DFT results

Within HSE06 hybrid DFT, a (001)-oriented surface of tetragonal Co4Sn6Y [I-42m] (13.9 Å film) (remark: doubtful: it includes the strain energy of another functional's geometry) is found to have a surface energy of 1.2 J/m2. Within DFT (PBEsol), monoclinic gold(III) phosphate [C2/c] is found to have an electron effective mass of 5.88 m_e. PdPtAg2O4 [P2/m] was studied in r2SCAN-L, where its volume equals 14 Å³/atom. Cu incorporated on the Si sublattice in trigonal tantalum disilicide [P3_212] (1 in 18) was studied in r2SCAN meta-GGA, where its substitution energy equals 0.8 eV.